Computed values

SevenNet-l3i5 (machine-learned potential) run on rhombohedral antimony [R3̄m], (112̄0) biaxial strain, ε = -1% finished: wavenumber of the lowest-lying optical phonon at the Brillouin zone centre (negative if imaginary) = 93.05 cm⁻¹